Calculated properties

rev-vdW-DF2 gives CH$_3$CH$_2$OH(ads) on Ru(0001) with an initial EtCp coverage of 1.9 per nm² (surface cell area 1.59 nm²) (remark: this method missed its lab check on clean surfaces; the clean surface's cell may differ in width; it binds differently on the clean surface) a change in adsorption energy relative to the clean surface (positive = weaker binding) of 0.18 eV.